CuGd2RbSe4 [Cmcm], (001)-oriented surface, terminated by half a layer of RbCuSe over Se; r2SCAN+rVV10; shift of the outer Cu atoms toward the vacuum, relative to the slab midplane: -0.32 Å; shift of the outer Se atoms toward the vacuum, relative to the slab midplane: 0.11 Å; shift of the outer Rb atoms toward the vacuum, relative to the slab midplane: -0.24 Å
TiFe4Sn [F-43m], (100) surface, ending in half a plane of Sn over 2 Fe; DFT-r2SCAN; surface energy: 2.06 J/m2
baddeleyite-type HfO2, In(Hf)–S(O) complex; DFT-HSE06 (remark: In_Hf–S_O(+5) can rearrange into a lower defect; In_Hf–S_O(+5) may not be converged; a level of In_Hf–S_O may be missing); transition level ε(+5/+3) measured from the VBM: 1.14 eV; transition level ε(+5/+3) measured down from the CBM: 4.54 eV
Ca1.25Sr0.75SiO4 [P21/c], randomly substituted solid solution; DFT-r2SCAN; alloy formation energy relative to the end members: 13.0 meV atom⁻¹; interaction parameter Ω: 0.194 eV per shared site; density: 3.81 g/cm³; volume in excess of the Vegard's law prediction: 0.6 %
L12 TiIr3 [Pm-3m], (110) surface, ending in TiIr over 2 Ir and, on the other side, ending in 2 Ir over TiIr; DFT-r2SCAN; average surface formation energy: 3.02 J/m2; average of the principal surface stresses (mean of both faces, tension positive): 2.1 N/m
V2Zn4O9 [P21], Vac(Zn) center, site 2a: 0.26 0.38 0.74; DFT-HSE06 (remark: further charges may be stable); transition level ε(+2/0) measured from the VBM: 0.73 eV; transition level ε(+2/0) measured down from the CBM: 3.26 eV; transition level ε(0/-2) measured from the VBM: 1.17 eV; transition level ε(0/-2) measured down from the CBM: 2.83 eV
alpha-quartz SiO2, C(O)–F(O) complex; DFT-HSE06 (remark: the host may rearrange around C_O–F_O(+3); C_O–F_O(+3) may not be converged; C_O–F_O(+1) has rearranged away from the named sites); transition level ε(+3/+1) measured from the VBM: 1.05 eV; transition level ε(+3/+1) measured down from the CBM: 6.73 eV
PdUGe [Pnma], (100)-oriented surface, terminated by U over PdGe; DFT-r2SCAN; shift of the outer U atoms toward the vacuum, relative to the slab midplane: -0.36 Å
BaZn2F6 [P-31m], (10-10) surface, ending in 2 F over Zn, from the bulk band edges; DFT-HSE06; ionization potential: 9.35 eV
Cu2InAlSe4 [I-4], (101) surface, ending in Se over Al, from the bulk band edges; DFT-HSE06; electron affinity (EA): 4.41 eV
NbO [Pm-3m], (100)-oriented surface, terminated by Nb2O over NbO2; DFT-r2SCAN; vacuum work function: 3.22 eV
double perovskite TaScBa2O6 [Fm-3m], Mg(Sc) center; r2SCAN with HSE06 band edges; emission FWHM at 300 K for electron capture in charge state 0: 0.65 eV
PbBaF6 [R-3], S(F) center; r2SCAN with HSE06 band edges (remark: further charges may be stable); transition level ε(0/-1) measured from the VBM: 4.11 eV; transition level ε(0/-1) measured down from the CBM: 1.25 eV
Ga2SiSe [I-42d], V(Se) center; DD-RSH-CAM (remark: further charges may be stable); transition level ε(+2/0) measured from the VBM: 0.57 eV; transition level ε(+2/0) measured down from the CBM: 1.25 eV; transition level ε(0/-2) measured from the VBM: 1.17 eV; transition level ε(0/-2) measured down from the CBM: 0.66 eV
MoBa3O6 [C2/m], V(O) center, Wyckoff 4i, x = 0.3, y = 0, z = 0.2, growth conditions giving the defect its lowest formation energy; r2SCAN with HSE06 band edges (remark: further charges may be stable; The perfect crystal gains by a distortion that a defect or a carrier set off in another calculation, so it is probably unstable at 0 K, and these numbers are for the undistorted form); charge-state +2 formation energy (EF at the VB maximum): -5.33 eV; charge-state +1 formation energy (EF at the VB maximum): -2.24 eV
TaAlO4 [I41md], Cl(O) center, 8b position, fractional coordinates 0, 0.2, 0.25; DFT-HSE06 (remark: further charges may be stable); transition level ε(+1/0) measured from the VBM: 3.80 eV; transition level ε(+1/0) measured down from the CBM: 0.47 eV